## fcc Rh(100) slab with one O adsorbate atom per surface supercell, periodic surface cell of 116 Å²
PBEsol + Boltzmann transport results
remark: the same calculation in r2SCAN missed its lab check
surface diffuseness 1 − p (0 = fully specular): 0.555
surface-scattering contribution to the resistivity–thickness product per surface, thick-film limit: 3.72 μΩ cm nm
defect cross-section for diffuse scattering: 20.2 Å²
Δ(ρt) relative to the clean surface, per defect per nm²: 1.35 μΩ cm nm

## amorphous In-Zn-O with In:Zn = 1:3, Zn atom (bonded to 4 O at 1.97 to 2.10 Å), defect-free, melt-quenched sample 3
r²SCAN results
remark: such values missed their lab check; a learned potential made the glass
⁶⁷Zn quadrupole coupling C_Q (eQV_zz/h): 16.3 MHz
electric-field-gradient (EFG) asymmetry η: 0.17

## dissociation step *SiI$_{3}$CH$_{2}$CHCH$_{2}$ → *CH$_{2}$CHCH$_{2}$ + *SiI$_{3}$ on the (111) facet of NiSi terminated by both Ni and Si
r2SCAN+rVV10//rev-vdW-DF2 results
remark: the same calculation in rev-vdW-DF2 missed its lab check
E$_{a}$ from the adsorbed reactant: 1.53 eV
TS energy vs. gas-phase reactant: -0.61 eV

## dissociative electron ionisation of an isolated NbBr$_{5}$ molecule giving neutral NbBr$_{4}$, Br⁺ and 2 outgoing electrons
B2GP-PLYP-D3(BJ)//ωB97X-D3(BJ) results
remark: not checked against measurements
thermochemical threshold at 0 K: 14.06 eV